When Li incorporated on the Mg sublattice in Mg4Co intermetallic (I4/m, No. 87) (1-in-20 replacement) is calculated with HSE06, the N(E) within ~0.4 eV of E_F is 0.289 states/eV per atom. We ran PBEsol on C incorporated on the H sublattice (9-fold site) in plutonium hydride (PuH3) (P6_3/mmc, No. 194) (5.56% C-doped) (remark: not the ground state) and found that its N(E) within ~0.4 eV of E_F is 1.318 states/eV per atom, its spin polarization near the Fermi level is 97.15 %, its cell spin magnetic moment is 26.9 Bohr magnetons and its largest single-site spin moment (m_max) is 3.908 Bohr magnetons. When a (11-20)-oriented surface of Pt3Cu4 intermetallic (R3m, No. 160) (5.3 Å thick film) is calculated with HISS, the E_vac − E_F is 4.91 eV. We ran r²SCAN+D3(BJ) on copper vanadium selenide (Cu2VSe4) (P-42m, No. 111) and found that its mean atomic volume is 22.9 Å³/atom. When a (10-10)-oriented surface of YNi2CuGa4 intermetallic (R-3m, No. 166) (4.7 Å thick film) is calculated with SevenNet-l3i5 (machine-learned potential) (remark: doubtful: the cells may differ in a second way, such as a distortion that only some of them made, so their differences needn't come from the stated change), the surface energy is 0.96 J/m². When a (11-20)-oriented surface of V3Cr4 intermetallic (R3m, No. 160) (8.1 Å thick film) is calculated with r²SCAN, the E_vac − E_F is 4.82 eV. We ran r²SCAN on Ga incorporated on the Al sublattice in YAB (YAl3B4O12) (R32, No. 155) (1-in-6 replacement) and found that its unit-cell parameter a is 9.315 Å, its lattice parameter c is 7.261 Å, its average bond length at the dopant site (6 nearest neighbors) is 1.962 Å and its atomic volume change ΔΩ/Ω_0 is 1.077 %. We ran r²SCAN on Ta3NbMn2Ru6 intermetallic (I4mm, No. 107) and found that its N(E) within ~0.4 eV of E_F is 0.450 states/eV per atom, its spin polarization near the Fermi level is 11.15 %, its largest single-site spin moment (m_max) is 4.006 Bohr magnetons and its enthalpy of mixing ΔH_mix from the P4/mmm end members Ta2MnRu3 and Nb2MnRu3 is -0.058 meV/atom. We ran r²SCAN on SrAl5Ga (P4mm) and found that its enthalpy of formation is -0.13 eV/atom. We ran PBEsol on mercury magnesium cadmium telluride (Hg2MgCd5Te8) (Pm, No. 6) (remark: doubtful: the gap is so narrow that the bands may be inverted) and found that its hole effective mass (harmonic mean over directions) is 0.072 m_e. We ran MACE-MPA-0 (machine-learned potential) on Ta2NbW3 intermetallic (Cmmm, No. 65) and found that its wavenumber of the lowest-lying optical phonon at the Brillouin zone centre (negative if imaginary) is 113.1 cm⁻¹. When the (10-10) surface of RhIn2 (P-62m) (12.8 Å film) is calculated with HISS (remark: doubtful: it includes the strain energy of another functional's geometry), the surface energy is 1.08 J/m². We ran r²SCAN+D3(BJ) on cesium vanadium fluoride (CsVF3) (Pm-3m, No. 221) and found that its largest single-site spin moment (m_max) is 2.455 Bohr magnetons. We ran r²SCAN on SnGePt2O8 (Immm, No. 71) and found that its theoretical density is 9.081 g/cm³, its average nearest-neighbor distance is 1.945 Å, its unit-cell parameter a is 6.237 Å, its lattice constant b is 6.421 Å, its lattice parameter c is 6.478 Å and its average distance from Sn to its 6 nearest neighbors is 2.036 Å. When La6CSb2 (Fm-3m, No. 225) is calculated with MACE-MPA-0 (machine-learned potential) (remark: without LO-TO splitting), the ω_max(Γ) is 238 cm⁻¹. When ZnIn3AsSe4 (P1, No. 1) is calculated with HSE06, the calculated largest gap near E_F is 1.671 eV and the calculated highest occupied to lowest unoccupied eigenvalue gap is 1.671 eV.